Simulation summary

[rev-vdW-DF2] intermetallic BaAg2AuZn [I4mm, #107]: average DOS within approximately ±0.2 eV of the Fermi level = 0.407 states/eV per atom
[HSE] ordered In0.6Ga0.4Sb [Cm, #8]: electron effective mass m* = 0.02 m₀
[PET-OMAD-S (machine-learned potential)] intermetallic Mg3Pd6AgAu2 [C2/m, #12]: speed of sound (shear waves, polycrystal) = 2.192 km/s, Debye temperature ΘD from the average sound velocity = 293.7 K
[rVV10] MnTe2 [P-3m1], on the lattice of VTe2: average DOS within approximately ±0.2 eV of the Fermi level = 0.675 states/eV per atom, average Fermi velocity = 3.894 10⁵ m/s, spin polarization near the Fermi level = -4.76 %, maximum atom-resolved spin moment = 3.022 Bohr magnetons; vs lab value: unstrained MnTe2 (cubic, Pa-3): ordered moment 5 μB (for Mn, 4.2 K)
[GGA-PBEsol] CaPb4Se4S [I4/m] (remark: doubtful): total (electronic + ionic) dielectric constant = 68.3
[PET-MAD-S 1.6 (machine-learned potential)] CdZn4SeTe4 [R3m]: compression modulus = 46 GPa
[HSEsol] ordered Hf0.5Zr0.5Pd2 [F-43m, #216]: average volume per atom = 16.7 Å3/atom
[rev-vdW-DF2] ordered PtSe0.5S1.5 [P-3m1, #164]: formation enthalpy = -0.49 eV/atom
[SG4] Cu2P (copper phosphide) [Fm-3m, #225]: elastic tensor component C44 = 60.82 GPa, unscreened plasma energy averaged over polarisation directions = 7.041 eV, orientation-averaged ρλ product = 8.144 10⁻¹⁶ Ω m², Poisson's ratio νH in the Hill approximation = 0.335, polycrystalline longitudinal elastic wave velocity vl = 5.648 km/s, speed of sound (shear waves, polycrystal) = 2.815 km/s
[vdW-DF2] ordered Sr0.5Ba0.5O2 [C2/m, #12] (remark: doubtful): electron effective mass m* = 0.86 m₀
[r²SCAN] intermetallic WRuCoPd [Pmmm, #47]: magnetization M = 0.33 μ_B/atom
[PBEsol+DMFT] intermetallic Bi2Rh [C2/m, #12]: largest lasting magnetic moment of any d shell in the paramagnetic regime = 0.050 Bohr magnetons, largest instantaneous d-electron local moment = 1.129 Bohr magnetons, quasiparticle mass renormalization = 1.068
[r²SCAN] Pt4AlGe3 (platinum aluminum germanide) [Pm, #6]: average volume per atom = 16.1 Å3/atom
[revTPSS] Li2ThGeSe3S [Pm]: theoretical energy band gap = 1.22 eV
[r²SCAN] PbGa2Te4 (lead gallium telluride) [Cccm, #66]: average volume per atom = 32.7 Å3/atom
[r²SCAN] CsK2Br3 [P-3m1]: lattice parameter a = 4.812 Å, lattice parameter c = 11.96 Å, volumetric mass density = 3.120 g/cm^3, average nearest-neighbor distance = 3.379 Å, shortest K–X distance (X any atom) = 3.334 Å